First-principles data

r²SCAN run on amorphous-phase InGaZnO4, Zn atom (bonded to 4 O; 2.62 Å from the defect) at interstitial H (charge -1; as a hydroxyl; nearest metals Ga at 2.4 Å, Zn at 2.6 Å, In at 2.8 Å, Ga at 3.1 Å and Zn at 3.3 Å) (remark: not checked against measurements; a learned potential made the glass; metals trap two of the electrons, and in HSE06 such forms are almost never as stable as charge +1; includes a lasting rearrangement of the glass; without the cell's charged background, about 0.2 eV higher per unit of positive charge; with the core hole its sign may differ) finished: initial-state Zn 1s binding-energy shift (relative to its element's mean in the defect-free film) = -0.30 eV, initial-state Zn 1s binding-energy shift (relative to the same atom without the defect) = 0.12 eV
r²SCAN run on amorphous In-Zn oxide (In:Zn = 1:3), Zn atom (bonded to 4 O; to 5 O without the defect; 3.37 Å from the defect) at an O vacancy holding two H (charge 0; as two H on metals; the missing O was bonded to 3 In and 1 Zn; nearest metals In at 2.1 Å, Zn at 2.1 Å, In at 2.2 Å, In at 2.6 Å and Zn at 2.9 Å) (remark: not checked against measurements; a learned potential made the glass; with the core hole its sign may differ) finished: initial-state Zn 1s binding-energy shift (relative to its element's mean in the defect-free film) = 0.12 eV, initial-state Zn 1s binding-energy shift (relative to the same atom without the defect) = 0.28 eV
r²SCAN run on amorphous In-Ga-Zn oxide (In:Ga:Zn = 1:1:4), Zn atom (bonded to 4 O; 3.70 Å from the defect) at interstitial H (charge -1; as a hydroxyl; nearest metals Zn at 2.3 Å, In at 2.6 Å, Ga at 2.7 Å, In at 2.8 Å and Ga at 2.8 Å) (remark: not checked against measurements; a learned potential made the glass; it may ionize in a larger cell; metals trap two of the electrons, and in HSE06 such forms are almost never as stable as charge +1; without the cell's charged background, about 0.2 eV higher per unit of positive charge; with the core hole its sign may differ) finished: initial-state Zn 1s binding-energy shift (relative to its element's mean in the defect-free film) = -0.19 eV, initial-state Zn 1s binding-energy shift (relative to the same atom without the defect) = 0.03 eV
r²SCAN run on amorphous In-Ga-Zn oxide (In:Ga:Zn = 1:1:2), Zn atom (bonded to 4 O; 3.61 Å from the defect) at interstitial H (charge -1; as a hydroxyl; nearest metals Zn at 2.4 Å, Zn at 2.4 Å, Zn at 2.5 Å, Ga at 2.8 Å and In at 3.0 Å) (remark: not checked against measurements; a learned potential made the glass; it may ionize in a larger cell; metals trap two of the electrons, and in HSE06 such forms are almost never as stable as charge +1; without the cell's charged background, about 0.2 eV higher per unit of positive charge; with the core hole its sign may differ) finished: initial-state Zn 1s binding-energy shift (relative to its element's mean in the defect-free film) = -0.50 eV, initial-state Zn 1s binding-energy shift (relative to the same atom without the defect) = 0.10 eV
r²SCAN run on amorphous Ga-Zn mixed oxide with a molar Ga-to-Zn ratio of 1:5, Zn atom (bonded to 4 O; 2.68 Å from the defect) at interstitial H (charge +1; as a hydroxyl; nearest metals Zn at 2.3 Å, Zn at 2.4 Å, Zn at 2.5 Å, Zn at 2.7 Å and Zn at 2.7 Å) (remark: not checked against measurements; a learned potential made the glass; includes a lasting rearrangement of the glass; without the cell's charged background, about 0.2 eV higher per unit of positive charge; with the core hole its sign may differ) finished: initial-state Zn 1s binding-energy shift (relative to its element's mean in the defect-free film) = 0.24 eV, initial-state Zn 1s binding-energy shift (relative to the same atom without the defect) = 0.07 eV